First-principles data

| compound | case | functional | remark | core-level C 1s binding-energy shift (relative to C bonded to 3 H and N in gaseous Mo(NtBu)2(NMe2)2) [eV] | initial-state part of the C 1s shift (relative to C bonded to 3 H and N in gaseous Mo(NtBu)2(NMe2)2) [eV] | final-state (screening) part of the C 1s shift (relative to C bonded to 3 H and N in gaseous Mo(NtBu)2(NMe2)2) [eV] |
|---|---|---|---|---|---|---|
| SiO2(101) (α-cristobalite, single SiOH: 4.9 nm⁻²) | C atom (in C10H23MoN3; bonded to 3 H and N) of the adsorbed product of the step O-Mo(NtBu)2(NMe2)* + O → O-Mo(NtBu)2(NMeCH2)* + OH (earlier: Mo(NtBu)2(NMe2)2 binds at O-H and loses NMe2 as HNMe2), coverage 0.61 per nm² | r2SCAN ΔSCF on r2SCAN+rVV10 geometries | not checked against measurements; the product may have lower forms | 1.03 | 1.56 | -0.53 |